monoclinic Ag2Ga2TeS3 in No. 5, holes by HSE06 + SOC → Seebeck coefficient at 600 K (doping 1e+18 per cm³) 688 μV/K, Seebeck coefficient at 600 K (doping 1e+19 per cm³) 491 μV/K, Seebeck coefficient at 600 K (doping 1e+20 per cm³) 306 μV/K, Seebeck coefficient at 600 K (doping 1e+21 per cm³) 153 μV/K
SrCaTeSe in R3m, electrons by r2SCAN + SOC → Seebeck coefficient at 600 K (doping 1e+18 per cm³) -580 μV/K, Seebeck coefficient at 600 K (doping 1e+19 per cm³) -382 μV/K, Seebeck coefficient at 600 K (doping 1e+20 per cm³) -194 μV/K, Seebeck coefficient at 600 K (doping 1e+21 per cm³) -60 μV/K
monoclinic AgOCN (silver cyanate) in No. 11, free carriers (electrons) by r2SCAN + SOC → Seebeck coefficient at 600 K (doping 1e+18 per cm³) -688 μV/K, Seebeck coefficient at 600 K (doping 1e+19 per cm³) -490 μV/K, Seebeck coefficient at 600 K (doping 1e+20 per cm³) -297 μV/K, Seebeck coefficient at 600 K (doping 1e+21 per cm³) -131 μV/K
cubic Mg3ZnS4 in No. 215, free carriers (electrons) by HSE06 + SOC → Seebeck coefficient at 600 K (doping 1e+18 per cm³) -408 μV/K, Seebeck coefficient at 600 K (doping 1e+19 per cm³) -218 μV/K, Seebeck coefficient at 600 K (doping 1e+20 per cm³) -73 μV/K
tetragonal Ba4BiPO in No. 107, free carriers (electrons) by r2SCAN + SOC (remark: The undoped crystal's own electrons and holes change the coefficient by 10 μV/K or more up to 10¹⁸ per cm³ at 600 K and up to 10¹⁹ at 900 K, and the second set's often at heavier doping and lower temperature too. Those values hang on the gap, and on giving electrons and holes the same relaxation time. r2SCAN usually makes a gap too narrow. HSE06 gives these bands a gap of 0.69 eV) → Seebeck coefficient at 600 K (doping 1e+18 per cm³) -427 μV/K, Seebeck coefficient at 600 K (doping 1e+19 per cm³) -255 μV/K, Seebeck coefficient at 600 K (doping 1e+20 per cm³) -105 μV/K
orthorhombic GeB3 in No. 74, holes by r2SCAN + SOC → Seebeck coefficient at 600 K (doping 1e+18 per cm³) 739 μV/K, Seebeck coefficient at 600 K (doping 1e+19 per cm³) 541 μV/K, Seebeck coefficient at 600 K (doping 1e+20 per cm³) 345 μV/K, Seebeck coefficient at 600 K (doping 1e+21 per cm³) 161 μV/K
rhombohedral Na2Sn(OH)6 (sodium stannate trihydrate) in No. 148, free carriers (electrons) by HSE06 + SOC → Seebeck coefficient at 600 K (doping 1e+18 per cm³) -481 μV/K, Seebeck coefficient at 600 K (doping 1e+19 per cm³) -286 μV/K, Seebeck coefficient at 600 K (doping 1e+20 per cm³) -115 μV/K
monoclinic SiP2O7 in P21/c, electrons by r2SCAN + SOC → Seebeck coefficient at 600 K (doping 1e+18 per cm³) -499 μV/K, Seebeck coefficient at 600 K (doping 1e+19 per cm³) -303 μV/K, Seebeck coefficient at 600 K (doping 1e+20 per cm³) -125 μV/K
monoclinic Ag3P11 in No. 8, free carriers (electrons) by HSE06 + SOC → Seebeck coefficient at 600 K (doping 1e+18 per cm³) -650 μV/K, Seebeck coefficient at 600 K (doping 1e+19 per cm³) -452 μV/K, Seebeck coefficient at 600 K (doping 1e+20 per cm³) -258 μV/K, Seebeck coefficient at 600 K (doping 1e+21 per cm³) -87 μV/K
orthorhombic MgZnS2 in No. 31, holes by HSE06 + SOC → Seebeck coefficient at 600 K (doping 1e+18 per cm³) 693 μV/K, Seebeck coefficient at 600 K (doping 1e+19 per cm³) 495 μV/K, Seebeck coefficient at 600 K (doping 1e+20 per cm³) 303 μV/K, Seebeck coefficient at 600 K (doping 1e+21 per cm³) 138 μV/K
indium antimonide-I, holes by r2SCAN + SOC (remark: The undoped crystal's own electrons and holes change the coefficient by 10 μV/K or more up to 10¹⁹ per cm³ at 300 K, up to 10¹⁹ at 600 K and up to 10¹⁹ at 900 K, and the second set's often at heavier doping and lower temperature too. Those values, of which some even have their sign reversed, hang on the gap, and on giving electrons and holes the same relaxation time. r2SCAN can close a real gap. HSE06 gives these bands a gap of 0.12 eV) → Seebeck coefficient at 600 K (doping 1e+18 per cm³) -37 μV/K, Seebeck coefficient at 600 K (doping 1e+19 per cm³) 164 μV/K, Seebeck coefficient at 600 K (doping 1e+20 per cm³) 133 μV/K
TlSe-type InGaTe2 in No. 140, holes by HSE06 + SOC → Seebeck coefficient at 600 K (doping 1e+18 per cm³) 29 μV/K, Seebeck coefficient at 600 K (doping 1e+19 per cm³) 60 μV/K, Seebeck coefficient at 600 K (doping 1e+20 per cm³) 111 μV/K
YF3 in P63/m, holes by HSE06 + SOC → Seebeck coefficient at 600 K (doping 1e+18 per cm³) 807 μV/K, Seebeck coefficient at 600 K (doping 1e+19 per cm³) 609 μV/K, Seebeck coefficient at 600 K (doping 1e+20 per cm³) 411 μV/K, Seebeck coefficient at 600 K (doping 1e+21 per cm³) 221 μV/K
CsCl-type HfOs, holes by HSE06 + SOC → Seebeck coefficient at 600 K (doping 1e+18 per cm³) 12 μV/K, Seebeck coefficient at 600 K (doping 1e+19 per cm³) 12 μV/K, Seebeck coefficient at 600 K (doping 1e+20 per cm³) 12 μV/K, Seebeck coefficient at 600 K (doping 1e+21 per cm³) 15 μV/K
orthorhombic Cs3IO5 in No. 63, holes by r2SCAN + SOC (remark: The holes are so heavy that they may hop rather than move in bands, which the calculation assumes) → Seebeck coefficient at 600 K (doping 1e+18 per cm³) 816 μV/K, Seebeck coefficient at 600 K (doping 1e+19 per cm³) 618 μV/K, Seebeck coefficient at 600 K (doping 1e+20 per cm³) 419 μV/K, Seebeck coefficient at 600 K (doping 1e+21 per cm³) 216 μV/K
monoclinic FePSe in No. 14, free carriers (electrons) by HSE06 + SOC → Seebeck coefficient at 600 K (doping 1e+18 per cm³) -696 μV/K, Seebeck coefficient at 600 K (doping 1e+19 per cm³) -500 μV/K, Seebeck coefficient at 600 K (doping 1e+20 per cm³) -305 μV/K, Seebeck coefficient at 600 K (doping 1e+21 per cm³) -135 μV/K
orthorhombic Nd4O4Se3 in No. 38, free carriers (electrons) by hybrid DFT (HSE06) → Seebeck coefficient at 600 K (doping 1e+18 per cm³) -570 μV/K, Seebeck coefficient at 600 K (doping 1e+19 per cm³) -374 μV/K, Seebeck coefficient at 600 K (doping 1e+20 per cm³) -195 μV/K, Seebeck coefficient at 600 K (doping 1e+21 per cm³) -63 μV/K
Y3Pd2Si3 in Cmcm, holes by r2SCAN + SOC (remark: The undoped crystal's own electrons and holes change the coefficient by 10 μV/K or more up to 10²¹ per cm³ at 300 K, up to 10²¹ at 600 K and up to 10²¹ at 900 K, and the second set's often at heavier doping and lower temperature too. Those values hang on the overlap, and on giving electrons and holes the same relaxation time. HSE06 gives these bands no gap) → Seebeck coefficient at 600 K (doping 1e+18 per cm³) 9 μV/K, Seebeck coefficient at 600 K (doping 1e+19 per cm³) 9 μV/K, Seebeck coefficient at 600 K (doping 1e+20 per cm³) 9 μV/K, Seebeck coefficient at 600 K (doping 1e+21 per cm³) 10 μV/K
In2SiF6 in Fmmm, electrons by HSE06 + SOC → Seebeck coefficient at 600 K (doping 1e+18 per cm³) -612 μV/K, Seebeck coefficient at 600 K (doping 1e+19 per cm³) -414 μV/K, Seebeck coefficient at 600 K (doping 1e+20 per cm³) -224 μV/K, Seebeck coefficient at 600 K (doping 1e+21 per cm³) -78 μV/K
orthorhombic ZrTi2N4 in No. 63, holes by r2SCAN + SOC (remark: The undoped crystal's own electrons and holes change the coefficient by 10 μV/K or more up to 10²¹ per cm³ at 300 K, up to 10²¹ at 600 K and up to 10²¹ at 900 K, and the second set's often at heavier doping and lower temperature too. Those values hang on the overlap, and on giving electrons and holes the same relaxation time. r2SCAN can close a real gap. HSE06 gives these bands no gap) → Seebeck coefficient at 600 K (doping 1e+18 per cm³) 3 μV/K, Seebeck coefficient at 600 K (doping 1e+19 per cm³) 4 μV/K, Seebeck coefficient at 600 K (doping 1e+20 per cm³) 6 μV/K, Seebeck coefficient at 600 K (doping 1e+21 per cm³) 31 μV/K
chalcopyrite BeGeN2, holes by HSE06 + SOC → Seebeck coefficient at 600 K (doping 1e+18 per cm³) 709 μV/K, Seebeck coefficient at 600 K (doping 1e+19 per cm³) 511 μV/K, Seebeck coefficient at 600 K (doping 1e+20 per cm³) 316 μV/K, Seebeck coefficient at 600 K (doping 1e+21 per cm³) 140 μV/K
cobaltite (cobalt sulfarsenide), holes by HSE06 + SOC → Seebeck coefficient at 600 K (doping 1e+18 per cm³) 688 μV/K, Seebeck coefficient at 600 K (doping 1e+19 per cm³) 490 μV/K, Seebeck coefficient at 600 K (doping 1e+20 per cm³) 296 μV/K, Seebeck coefficient at 600 K (doping 1e+21 per cm³) 128 μV/K
tetragonal WGe2 (tungsten digermanide) in No. 139, holes by HSE06 + SOC → Seebeck coefficient at 600 K (doping 1e+18 per cm³) -13 μV/K, Seebeck coefficient at 600 K (doping 1e+19 per cm³) -13 μV/K, Seebeck coefficient at 600 K (doping 1e+20 per cm³) -10 μV/K, Seebeck coefficient at 600 K (doping 1e+21 per cm³) 14 μV/K
tetragonal Ga2Te3 (gallium(III) telluride) in No. 109, free carriers (electrons) by r2SCAN + SOC (remark: The undoped crystal's own electrons and holes change the coefficient by 10 μV/K or more up to 10¹⁸ per cm³ at 900 K, and the second set's often at heavier doping and lower temperature too. Those values hang on the gap, and on giving electrons and holes the same relaxation time. r2SCAN usually makes a gap too narrow. HSE06 gives these bands a gap of 1.41 eV) → Seebeck coefficient at 600 K (doping 1e+18 per cm³) -610 μV/K, Seebeck coefficient at 600 K (doping 1e+19 per cm³) -413 μV/K, Seebeck coefficient at 600 K (doping 1e+20 per cm³) -225 μV/K, Seebeck coefficient at 600 K (doping 1e+21 per cm³) -75 μV/K
colquiriite-type LiSAF, free carriers (electrons) by HSE06 + SOC → Seebeck coefficient at 600 K (doping 1e+18 per cm³) -511 μV/K, Seebeck coefficient at 600 K (doping 1e+19 per cm³) -315 μV/K, Seebeck coefficient at 600 K (doping 1e+20 per cm³) -140 μV/K
monoclinic lithium sulfate, holes by HSE06 + SOC (remark: The holes are so heavy that they may hop rather than move in bands, which the calculation assumes) → Seebeck coefficient at 600 K (doping 1e+18 per cm³) 880 μV/K, Seebeck coefficient at 600 K (doping 1e+19 per cm³) 681 μV/K, Seebeck coefficient at 600 K (doping 1e+20 per cm³) 483 μV/K, Seebeck coefficient at 600 K (doping 1e+21 per cm³) 285 μV/K
orthorhombic NH4LiBeF4 in No. 33, free carriers (electrons) by HSE06 + SOC → Seebeck coefficient at 600 K (doping 1e+18 per cm³) -527 μV/K, Seebeck coefficient at 600 K (doping 1e+19 per cm³) -331 μV/K, Seebeck coefficient at 600 K (doping 1e+20 per cm³) -150 μV/K
cubic La4Ge3 in No. 220, holes by r2SCAN + SOC (remark: The undoped crystal's own electrons and holes change the coefficient by 10 μV/K or more up to 10¹⁹ per cm³ at 300 K, up to 10²⁰ at 600 K and up to 10²⁰ at 900 K, and the second set's often at heavier doping and lower temperature too. Those values, of which some even have their sign reversed, hang on the overlap, and on giving electrons and holes the same relaxation time. r2SCAN can close a real gap. HSE06 gives these bands no gap) → Seebeck coefficient at 600 K (doping 1e+18 per cm³) 39 μV/K, Seebeck coefficient at 600 K (doping 1e+19 per cm³) 50 μV/K, Seebeck coefficient at 600 K (doping 1e+20 per cm³) 93 μV/K, Seebeck coefficient at 600 K (doping 1e+21 per cm³) 61 μV/K
MgCdSeS in R3m, electrons by HSE06 + SOC → Seebeck coefficient at 600 K (doping 1e+18 per cm³) -369 μV/K, Seebeck coefficient at 600 K (doping 1e+19 per cm³) -183 μV/K, Seebeck coefficient at 600 K (doping 1e+20 per cm³) -57 μV/K
orthorhombic CuAlTeS in No. 24, free carriers (electrons) by HSE06 + SOC → Seebeck coefficient at 600 K (doping 1e+18 per cm³) -410 μV/K, Seebeck coefficient at 600 K (doping 1e+19 per cm³) -220 μV/K, Seebeck coefficient at 600 K (doping 1e+20 per cm³) -78 μV/K
orthorhombic Cs4Mg3H10 in No. 64, holes by HSE06 + SOC → Seebeck coefficient at 600 K (doping 1e+18 per cm³) 733 μV/K, Seebeck coefficient at 600 K (doping 1e+19 per cm³) 535 μV/K, Seebeck coefficient at 600 K (doping 1e+20 per cm³) 338 μV/K, Seebeck coefficient at 600 K (doping 1e+21 per cm³) 145 μV/K
hexagonal ScCuSi in No. 189, holes by r2SCAN + SOC (remark: The undoped crystal's own electrons and holes change the coefficient by 10 μV/K or more up to 10²¹ per cm³ at 300 K, up to 10²¹ at 600 K and up to 10²¹ at 900 K, and the second set's often at heavier doping and lower temperature too. Those values, of which some even have their sign reversed, hang on the overlap, and on giving electrons and holes the same relaxation time. r2SCAN can close a real gap. HSE06 gives these bands no gap) → Seebeck coefficient at 600 K (doping 1e+18 per cm³) -10 μV/K, Seebeck coefficient at 600 K (doping 1e+19 per cm³) -10 μV/K, Seebeck coefficient at 600 K (doping 1e+20 per cm³) -10 μV/K, Seebeck coefficient at 600 K (doping 1e+21 per cm³) -1 μV/K